Q: What does PET-OMat-S (machine-learned potential) give for SrAgGe3 (I4mm, No. 107)?
A: The B0 is 58 GPa.

Q: What does PET-MAD-S 1.6 (machine-learned potential) give for In3AlGa2P6 (Cm)?
A: The B0 is 71 GPa.

Task: estimate the DFT-PBEsol result for Ti5Pt5Ge3Si2 (R3m, No. 160).
Answer: B0 172 GPa

Q: What does MACE-MPA-0 (machine-learned potential) give for Nb4InC2Bi (P-6m2)?
A: The B0 is 150 GPa.

Q: What does MACE-MPA-0 (machine-learned potential) give for Al7P3As4 (Cm, No. 8)?
A: The B0 is 90 GPa.

Q: What does DFT-PBEsol give for K6O2Se (P-31m)?
A: The B0 is 17 GPa.

Q: What does DFT-PBEsol give for Nb4Rh (R-3m, No. 166)?
A: The B0 is 207 GPa.

Q: What does PET-OMat-S+D3(BJ) (machine-learned potential) give for Li2CuPS4 (Aem2, No. 39)?
A: The B0 is 52 GPa.